Simulation summary

G0W0@ωB97X-D3(BJ)//ωB97X-D3(BJ) gives gaseous NbEtF4 (name: ethyltetrafluoroniobium) (remark: not checked against measurements) a binding energy of occupied level 13, counted from the highest, with levels of like energy grouped of 21.0 eV, a binding energy of occupied level 14, counted from the highest, with levels of like energy grouped of 24.8 eV, a binding energy of occupied level 15, counted from the highest, with levels of like energy grouped of 35.6 eV and a binding energy of occupied level 16, counted from the highest, with levels of like energy grouped of 36.4 eV.